With r²SCAN ΔSCF on r²SCAN+rVV10 geometries, we obtain for a surface O atom (bonded to Si, and to Zr of the adsorbate; 0.6 Å below the adsorbate-free surface's top heavy atom) beside reacted Zr(NEtMe)4 (split into C9H24N3Zr (on O and Si) and C3H8N (on Si)) on amorphous SiO2 after drying, with 1.4 free OH/nm² and exposed, strained Si centers (coverage 0.69 per nm²) (remark: its lab check passed, but had no case like this; one small patch, and a learned potential made the glass; the surface is metastable, as it has a lower form; other products may be lower) a core-level O 1s binding energy (from the vacuum level of the adsorbate-free surface, calibrated to one measured line) of 535.90 eV, a core-level O 1s binding-energy shift (relative to the substrate's own line) of -2.27 eV, an initial-state part of the O 1s shift (relative to the substrate's own line) of -1.35 eV and a final-state (screening) part of the O 1s shift (relative to the substrate's own line) of -0.92 eV.